First-principles data

- ε-FeSi (P213), (001) surface, 6.7 Å film: r2SCAN (remark: doubtful) vacuum work function 4.62 eV
- NiPd, (110) film, about 8 Å thick ({100} on the underlying cubic axes), with Co for the outermost Ni: r2SCAN vacuum work function 4.76 eV
- MnP-type NiSi, (001) surface plane, 11.2 Å film: AM05 vacuum work function 4.28 eV [measured: NiSi (Pnma): work function 4.82 eV]
- ZrS<sub>2</sub>, S-site As in a sheet, under +1% of biaxial strain in its plane, 12.5% As: PBE vacuum work function 6.15 eV
- PdNiSi2 (Pmn21), (010) surface, 10.7 Å film: r2SCAN vacuum work function 4.79 eV
- CoPtPdNi (#99), (110) surface plane, 7.5 Å film: PBEsol vacuum work function 5.13 eV
- TiAs (#194), (11-20) surface plane, 3.6 Å film: PBEsol vacuum work function 4.87 eV
- MnCoP (#62), (010) surface plane, 3.4 Å film: LDA vacuum work function 4.58 eV